Computed values

HSE06 ΔSCF run on Si3N4/Al0.25Ga0.75N structure with polar interfaces, N atom (bonded to 2 Si at 1.70 to 1.72 Å and 1 Al at 1.85 Å; 1.0 Å into the amorphous Si3N4 from the interface at the metal face (0001) of Al0.25Ga0.75N) in a stack (remark: atoms' shifts narrowly missed their lab check; one small model of the interface; includes this model's interface dipole) finished: core-level shift (CLS) of N 1s from its mean binding energy at interior sites of the Al0.25Ga0.75N = -0.14 eV
HSE06 ΔSCF run on SiO2 on Si3N4, N atom (bonded to 1 H at 1.01 Å and 2 Si at 1.70 to 1.74 Å; 5.1 Å from the defect's centre; 2.9 Å into the amorphous Si3N4 from the interface) at an N vacancy (charge -3; 5.8 Å into the amorphous Si3N4 from the interface) in a stack (remark: atoms' shifts narrowly missed their lab check; one small model of the interface; atoms move off their sites) finished: ΔE_B(N 1s) referenced to the average line position inside the a-Si3N4 layer without the defect = -0.27 eV
HSE06 ΔSCF on r2SCAN+rVV10 geometries run on low-cristobalite SiO2 (101) facet terminated by single silanols at 4.9/nm², N atom (in C7H19HfN2O; bonded to 2 C and Hf; one of 2 alike) of the adsorbed product of the step O-Hf(NEtMe)3* + MeOH → O-Hf(NEtMe)2(OMe)* + HNEtMe (earlier: Hf(NEtMe)4 binds at O-H and loses NEtMe as HNEtMe), θ = 0.61 nm⁻² (remark: not checked against measurements; the product may have lower forms) finished: change in N 1s binding energy from its value for N bonded to 2 C and one Hf in tetrakis(ethylmethylamido)hafnium(IV) vapour = -0.15 eV
RPBE ΔSCF on r2SCAN+rVV10 geometries run on clean (111) surface of iridium, N atom (bonded to 3 F, and to Ir of the surface) of intact adsorbed NF3, θ = 0.98 nm⁻² (remark: not checked against measurements; at best metastable, as a reacted form is lower) finished: nitrogen 1s core-electron binding energy shift (ΔCEBE) from N bonded to 3 F in gaseous NF3, after addition of the work function of the surface without adsorbate = -3.77 eV
PBEsol ΔSCF on HSE06 geometries run on Si3N4/GaN structure with polar interfaces, N atom (bonded to 2 Si at 1.64 to 1.66 Å with an angle of 117°; 2.7 Å from the defect's centre; 3.5 Å into the amorphous Si3N4 from the interface at the Ga face (0001) of GaN) at an N vacancy (charge +1; 5.1 Å into the amorphous Si3N4 from the interface at the Ga face (0001) of GaN) in a stack (remark: atoms' shifts narrowly missed their lab check; one small model of the interface; includes a wider rearrangement of the stack; atoms move off their sites; includes this model's interface dipole) finished: N 1s binding energy shift referenced to the average in the interior of defect-free GaN = -1.40 eV, nitrogen 1s chemical shift excluding final-state screening, referred to the average photoemission line inside the GaN without the defect = -1.96 eV, N 1s CLS, final-state term (zero at the mean line inside defect-free GaN) = 0.56 eV
r2SCAN ΔSCF on r2SCAN+rVV10 geometries run on anatase TiO2(001) hydroxylated to 4.7 terminal OH groups/nm², N atom (in C6H18N3Ti; bonded to 2 C and Ti; one of 3 alike) of the adsorbed product of the step O-H* + Ti(NMe2)4 → O-Ti(NMe2)3* + HNMe2, θ = 0.78 nm⁻² (remark: not checked against measurements; the real surface's full reconstruction is left out; the product may have lower forms) finished: N 1s binding energy shift relative to N bonded to 2 C and Ti in gas-phase TDMAT = 0.24 eV, initial-state part of the N 1s shift (relative to N bonded to 2 C and Ti in gaseous Ti(NMe2)4) = 1.13 eV, final-state (screening) part of the N 1s shift (relative to N bonded to 2 C and Ti in gaseous Ti(NMe2)4) = -0.89 eV
PBEsol ΔSCF on r2SCAN+rVV10 geometries run on bare Si(100), with buckled dimers (p(2×2)), N atom (bonded to O and N, and to Si of the surface) of intact adsorbed N2O, coverage 0.85 per nm² (remark: not checked against measurements; at best metastable, as a reacted form is lower; less sure, as electrons probably drifted into a level that the hole pulls down) finished: core-level N 1s binding-energy shift (relative to N bonded to N and O in gaseous N2O) = -5.59 eV
r2SCAN ΔSCF on r2SCAN+rVV10 geometries run on Si3N4 (amorphous, 4.3 NH2 + 4.3 NH per nm²), N atom (bonded to 2 C and Zr; one of 2 alike) of intact adsorbed ZrCp(NMe2)3, θ = 0.86 nm⁻² (remark: not checked against measurements; one small patch, and a learned potential made the glass; the surface is metastable, as it has a lower form; partly dissociated, with a bond stretched by over 18%; a bond of the surface opens) finished: ΔE_B(N 1s) vs. gas-phase CpZr[N(CH3)2]3 (N bonded to 2 C and Zr) = -0.53 eV, initial-state part of the N 1s shift (relative to N bonded to 2 C and Zr in gaseous ZrCp(NMe2)3) = 0.40 eV, final-state (screening) part of the N 1s shift (relative to N bonded to 2 C and Zr in gaseous ZrCp(NMe2)3) = -0.93 eV
r2SCAN ΔSCF on r2SCAN+rVV10 geometries run on clean NiAl(110), N atom (bonded to 2 H and C, and to Al of the surface) of intact adsorbed tBuNH2, θ = 1.08 nm⁻² (remark: not checked against measurements) finished: core-level N 1s binding-energy shift (relative to N bonded to 2 H and C in gaseous tBuNH2, after adding the adsorbate-free surface's work function) = 0.16 eV, initial-state part of the N 1s shift (relative to N bonded to 2 H and C in gaseous tBuNH2, after adding the adsorbate-free surface's work function) = 2.93 eV, final-state (screening) part of the N 1s shift (relative to N bonded to 2 H and C in gaseous tBuNH2, after adding the adsorbate-free surface's work function) = -2.77 eV
r2SCAN ΔSCF on r2SCAN+rVV10 geometries run on bare, unpassivated (0001) surface of the α polymorph of Al2O3, N atom (bonded to N and C) of intact adsorbed benzotriazole, θ = 0.73 nm⁻² (remark: not checked against measurements; less sure, as electrons probably drifted into a level that the hole pulls down) finished: core-level N 1s binding-energy shift (relative to N bonded to N and C in gaseous benzotriazole) = -0.20 eV, final-state (screening) part of the N 1s shift (relative to N bonded to N and C in gaseous benzotriazole) = -1.02 eV
HSE06 ΔSCF on r2SCAN+rVV10 geometries run on bare monoclinic HfO2(-111), N atom (bonded to 3 H, and to Hf of the surface; donating an H bond to O) of intact adsorbed NH3, coverage 0.76 per nm² (remark: not checked against measurements) finished: N 1s CLS relative to N coordinated to 3 H in an isolated NH3 molecule = 0.22 eV
r2SCAN ΔSCF on HSE06 geometries run on Si3N4/Si(111), N atom (bonded to 3 Si at 1.80 to 1.88 Å; 1.0 Å into the amorphous Si3N4 from the interface) in a stack (remark: atoms' shifts narrowly missed their lab check; one small model of the interface) finished: N 1s binding energy shift relative to the average inside the amorphous Si3N4 = -0.01 eV
r2SCAN ΔSCF run on rutile germanium oxide, As–N complex (As_Ge–N_O), charge 0, atom: N with 1 As at 1.78 Å and 2 Ge at 1.85 to 1.86 Å, part of the defect (remark: such values missed their lab check) finished: N 1s core-level binding energy shift relative to substitutional N on the O site in charge state -1 = 0.98 eV, initial-state term of ΔE_B(N 1s) (reference: N on the O site, defect charge -1) = 1.02 eV, final-state relaxation contribution to the N 1s BE shift (reference: N on the O sublattice at charge -1) = -0.04 eV
HSE06 ΔSCF on r2SCAN+rVV10 geometries run on a-InGaZnO4 functionalized with OH at 6.9 groups/nm², N atom (bonded to 2 C and Sn) of intact adsorbed Sn(NMe2)4, θ = 0.86 nm⁻² (remark: not checked against measurements; one small patch, and a learned potential made the glass; the surface is metastable, as it has a lower form; at best metastable, as a reacted form is lower) finished: ΔE_B(N 1s) vs. gas-phase Sn[N(CH3)2]4 (N bonded to 2 C and Sn) = -0.29 eV
r2SCAN ΔSCF on r2SCAN+rVV10 geometries run on clean (0001) surface of ruthenium, N atom (in CH3N; bonded to C, and to 3 Ru of the surface) of the adsorbed product of the step NMe2* → NMe* + CH3* (earlier: NMe2 is adsorbed alone), θ = 0.99 nm⁻² (remark: not checked against measurements; the product may have lower forms) finished: core-level N 1s binding-energy shift (relative to N bonded to H and 2 C in gaseous HNMe2, after adding the adsorbate-free surface's work function) = -2.05 eV, initial-state part of the N 1s shift (relative to N bonded to H and 2 C in gaseous HNMe2, after adding the adsorbate-free surface's work function) = 2.59 eV, final-state (screening) part of the N 1s shift (relative to N bonded to H and 2 C in gaseous HNMe2, after adding the adsorbate-free surface's work function) = -4.64 eV
HSE06 ΔSCF on r2SCAN+rVV10 geometries run on hydroxylated monoclinic ZrO2 (-111) facet with 4.5 μ-OH groups per nm², N atom (in C7H12HfNO; bonded to 2 C and Hf, and to Zr of the surface) of the adsorbed product of the step O-Hf(C5H5)(NMe2)2* + H2O → O-Hf(C5H5)(NMe2)(OH)* + HNMe2 (earlier: HfCp(NMe2)3 binds at O-H and loses NMe2 as HNMe2), θ = 0.75 nm⁻² (remark: not checked against measurements; the product may have lower forms) finished: N 1s core-level shift (CLS) from the N site with 2 C and one Hf as bonded neighbors in gas-phase Hf(C5H5)(NMe2)3 = 0.00 eV
PBEsol ΔSCF on r2SCAN geometries run on wurtzite AlN [P63mc], Ge on Al's site next to interstitial H, charge 0, atom: N with 3 Al at 1.87 to 1.95 Å and 1 Ge at 1.90 Å, 1.9 Å from the defect (remark: such values missed their lab check) finished: N 1s core-level shift (CLS) referenced to the ideal bulk crystal = 0.21 eV
r2SCAN ΔSCF on r2SCAN+rVV10 geometries run on clean (110) surface of tungsten, N atom (bonded to 3 C, and to W of the surface; one of 2 alike) of intact adsorbed 1,3-dimethylimidazol-2-ylidene, θ = 0.88 nm⁻² (remark: not checked against measurements) finished: core-level N 1s binding-energy shift (relative to N bonded to 3 C in gaseous IMe, after adding the adsorbate-free surface's work function) = -0.72 eV, initial-state part of the N 1s shift (relative to N bonded to 3 C in gaseous IMe, after adding the adsorbate-free surface's work function) = 2.06 eV, final-state (screening) part of the N 1s shift (relative to N bonded to 3 C in gaseous IMe, after adding the adsorbate-free surface's work function) = -2.78 eV
r2SCAN ΔSCF on HSE06 geometries run on Si4O5N2/Si(001), N atom (bonded to 1 B at 1.53 Å and 2 Si at 1.70 to 1.72 Å; bonded to the added B; 2.1 Å into the amorphous Si4O5N2 from the interface) at a Si dangling bond (backed by two N and one O) with B in place of the Si (charge 0; 1.6 Å into the amorphous Si4O5N2 from the interface) in a stack (remark: atoms' shifts narrowly missed their lab check; one small model of the interface) finished: ΔE_B(N 1s) referenced to the average line position inside the a-Si4O5N2 layer without the defect = -0.17 eV
HSE06 ΔSCF on r2SCAN+rVV10 geometries run on p(2×2) asymmetric-dimer reconstruction of clean Ge(100), N atom (bonded to 2 C and Si, and to Ge of the surface) of intact adsorbed SiMe3(NMe2), θ = 0.78 nm⁻² (remark: not checked against measurements) finished: N 1s core-level shift relative to N bonded to 2 C and one Si in gas-phase SiMe3(NMe2) = 0.87 eV
HSE06 ΔSCF on r2SCAN geometries run on wurtzite GaN [P63mc], F on N's site next to Sn on Ga's site, charge +1, atom: N with 3 Ga at 1.93 to 1.95 Å and 1 Sn at 2.12 Å, 2.1 Å from the defect (remark: such values missed their lab check) finished: N 1s core-level shift (CLS) referenced to the ideal bulk crystal = 0.21 eV
r2SCAN ΔSCF run on 4H-silicon carbide, N–vacancy complex (N_C–V_Si), 4H polytype, charge -3, on the Si site with 4 C at 1.88 to 1.89 Å and the C site with 4 Si at 1.88 to 1.90 Å, atom: N with 3 Si at 1.76 Å, part of the defect (remark: such values missed their lab check) finished: N 1s core-level binding energy shift relative to substitutional N on the C site in charge state +1 = -3.10 eV, initial-state term of ΔE_B(N 1s) (reference: N on the C site, defect charge +1) = -3.41 eV, final-state relaxation contribution to the N 1s BE shift (reference: N on the C sublattice at charge +1) = 0.31 eV
PBEsol ΔSCF on r2SCAN+rVV10 geometries run on clean (111) surface of copper, N atom (in C6H6N; bonded to H and C, and to 2 Cu of the surface) of the adsorbed product of the step aniline → NHPh* + H* (aniline dissociates at a bond to H), θ = 1.14 nm⁻² (remark: not checked against measurements; the product may have lower forms) finished: core-level N 1s binding-energy shift (relative to N bonded to 2 H and C in gaseous aniline, after adding the adsorbate-free surface's work function) = -2.40 eV
HSE06 ΔSCF run on Al2SiO5 on GaN(0001), N atom (bonded to 1 Si at 1.89 Å and 3 Ga at 1.93 to 2.01 Å; 0.8 Å into the GaN from the interface at the N face (000-1) of GaN) in a stack (remark: atoms' shifts narrowly missed their lab check; one small model of the interface) finished: core-level shift (CLS) of N 1s from its mean binding energy at interior sites of the GaN = 0.27 eV
PBEsol ΔSCF on r2SCAN+rVV10 geometries run on bare hexagonal La2O3(0001), N atom (in C6H18HfN3; bonded to 2 C and Hf, and to La of the surface) of the adsorbed product of the step Hf(NMe2)4 → Hf(NMe2)3* + NMe2*, coverage 0.83 per nm² (remark: not checked against measurements; the product may have lower forms; a little less sure, as it converged slowly) finished: N 1s CLS vs. the N site with one Hf and 2 C as bonded neighbours in gas-phase TDMAHf = -0.91 eV
HSE06 ΔSCF on r2SCAN geometries run on rutile stannic oxide [#136], N–vacancy complex (N_O–V_O), charge +1, atom: N with 3 Sn at 1.99 to 2.10 Å, part of the defect (remark: such values missed their lab check) finished: N 1s core-level binding energy shift relative to substitutional N on the O site in charge state -1 = 1.55 eV
r2SCAN ΔSCF on r2SCAN+rVV10 geometries run on clean (111) surface of rhodium, N atom (bonded to H and 2 Si) of intact adsorbed SiMe3(NHSiMe3), θ = 1.01 nm⁻² (remark: not checked against measurements; at best metastable, as a reacted form is lower) finished: core-level N 1s binding-energy shift (relative to N bonded to H and 2 Si in gaseous SiMe3(NHSiMe3), after adding the adsorbate-free surface's work function) = -0.72 eV, initial-state part of the N 1s shift (relative to N bonded to H and 2 Si in gaseous SiMe3(NHSiMe3), after adding the adsorbate-free surface's work function) = 1.09 eV, final-state (screening) part of the N 1s shift (relative to N bonded to H and 2 Si in gaseous SiMe3(NHSiMe3), after adding the adsorbate-free surface's work function) = -1.81 eV
r2SCAN ΔSCF run on amorphous Al2O3 between TiN(001) electrodes with 5.2 more O per nm², N atom (bonded to 6 Ti at 2.10 to 2.15 Å; 3.0 Å from the defect's centre; 2.2 Å into the electrode from the electrode's outer plane) at an N vacancy (4.3 Å into the electrode from the electrode's outer plane) in a stack (remark: atoms' shifts narrowly missed their lab check; one small model of the interface; the stack has a lower, rebuilt form) finished: XPS binding-energy shift of N 1s from the same atom's defect-free value = 0.10 eV